{"compound": "O3 adsorbed on bare In0.5Ga0.5As(110)", "system": "coverage 0.69 per nm², intact", "method": "r²SCAN+rVV10", "remark": "the alloy is an ordered stand-in; at best metastable, as a reacted form is lower in r2SCAN+rVV10", "shortest bond from adsorbate O to surface Ga [Å]": 1.91, "shortest bond from adsorbate O to surface As [Å]": 1.85, "largest change in O-O bond length on adsorption [Å]": 0.186}
{"compound": "α-cristobalite SiO2(101) with 4.9 single silanols per nm²", "system": "reaction O-Hf(NEtMe)3* + H2Se → O-Hf(NEtMe)2(SeH)* + HNEtMe (co-reactant's ligand exchange; following O-H* + Hf(NEtMe)4 → O-Hf(NEtMe)3* + HNEtMe; the grafted Hf is bonded to one O and one OH of the surface), 1.63 nm² cell", "method": "RPBE//r²SCAN+rVV10", "remark": "r2SCAN+rVV10 missed its lab check on barriers; a lower path may exist; includes a rearrangement after desorption", "overall barrier (largest rise from any state to a later one, desorption included) [eV]": 0.66}
{"compound": "4H-SiC", "system": "substitutional chromium impurity at the silicon site (CrSi), 4H polytype, charge +1, spin 1/2, on the hexagonal site of Si, about C1 symmetry, nucleus: Si with 4 C at 1.88 to 1.90 Å, 3.1 Å from the atom with the most spin, mean of 2 alike", "method": "HSE06", "remark": "the isotropic part lacks core polarization", "isotropic ²⁹Si hyperfine coupling a [MHz]": -28.0, "axial ²⁹Si hyperfine coupling b (A∥ = a + 2b) [MHz]": -2.09}
{"compound": "Si dangling bond (Si_3≡Si•) with added Cl near the HfO2/Si(001) interface", "system": "0.7 Å into the Si from interface 2, the lower (001) face of Si against HfO2", "method": "r²SCAN", "remark": "one site in one model; the site was built around H, so may be tight; a lower structure may be missing; the passivant also bonds to other atoms; not checked against measurements", "binding energy (positive if bound) relative to a free Cl atom (charge 0 before and after) [eV]": 4.24, "binding energy (positive if bound) relative to a free Cl atom (Fermi level at the VBM of Si) [eV]": 4.09, "binding energy (positive if bound) relative to a free Cl atom (Fermi level at mid-gap of Si) [eV]": 3.71, "binding energy (positive if bound) relative to a free Cl atom (Fermi level at the CBM of Si) [eV]": 3.34}
{"compound": "COOH adsorbed on the Mo (110) facet", "method": "RPBE//rev-vdW-DF2", "remark": "the same calculation in rev-vdW-DF2 missed its lab check", "formation energy (against H2O(g), CH4(g) and H2(g)) [eV]": 1.54}
{"compound": "perovskite BaTiO3 with 1 Ge for Ti in 8 formula units", "system": "stress-free, space group R3m, pseudocubic axes a ≤ b ≤ c, single domain at 0 K and fixed strain", "method": "PBEsol", "remark": "the same calculation in r2SCAN+rVV10 missed its lab check; the cell is polar, so this may be a frozen ferroelectric's response", "lowest principal static permittivity": 52.8, "middle principal static permittivity": 85.0, "highest principal static permittivity": 85.0}
{"compound": "aqueous conversion of [SbCl2(OH)(H2O)] (seesaw, singlet) to [SbCl2(OH)] (trigonal pyramidal, singlet)", "system": "balanced by liquid water", "method": "PBE0-D3(BJ)/SMD//B3LYP-D4 with no outer waters", "remark": "not checked against measurements", "standard Gibbs energy change at 25 °C [kJ/mol]": -3.3}
{"compound": "clean Si0.25Ge0.75(001)-2×1", "system": "band of the Si-H stretch of SiH bonded to two Ge and Si (one mode per cell) at the reacting site after the step SiH2Cl2(g) → SiHCl2* + H* (at the two atoms of one dimer (bare Si and bare Si)), 2.5 nm² cell", "method": "rev-vdW-DF2", "remark": "not checked against measurements; the product may have lower forms", "infrared intensity (per cell, field normal to the surface) [km/mol]": 10}